Calculated properties

crystal, symmetry, case, theory, specific surface energy [J/m²]
WRu3Si2, P4/mmm, (103) surface, DFT-r2SCAN, 2.31